Computed values

r²SCAN gives Re at the Zn position in Zn2SnO4 in P4122, No. 91 (Wyckoff 4a site, 6-fold coordinated by O, mean neighbour distance 2.13 Å) (remark: the spin is unsure) a unpaired electrons (charge +4) of 1, a unpaired electrons (charge +3) of 2, a unpaired electrons (charge +2) of 3, a local moment on the Re atom (charge +4, in its PAW sphere) of 0.82 μB, a local moment on the Re atom (charge +3, in its PAW sphere) of 1.64 μB and a local moment on the Re atom (charge +2, in its PAW sphere) of 2.51 μB.
r2SCAN+rVV10 gives Pd at the Mg position in Mg3CdTe4 in P-43m, No. 215 (ordered phase of the alloy) (remark: the spin is unsure) a unpaired electrons (charge -1) of 1, a unpaired electrons (charge -2) of 0.0 and a local moment on the Pd atom (charge -1, in its PAW sphere) of 0.51 μB.
r2SCAN+rVV10 gives vanadium (V, which isn't a vacancy) on Al's site in AlSb in F-43m a unpaired electrons (charge 0) of 2, a unpaired electrons (charge -1) of 3, a local moment on the V atom (charge 0, in its PAW sphere) of 2.13 μB and a local moment on the V atom (charge -1, in its PAW sphere) of 2.48 μB.
r²SCAN predicts that O at an interstitial site in ZnSe (remark: the spin is unsure; a lower state may be missing) has a unpaired electrons (charge +1) of 1, a unpaired electrons (charge 0) of 0.0, a unpaired electrons (charge -2) of 0.0 and a local moment on the O atom (charge +1, in its PAW sphere) of 0.13 μB.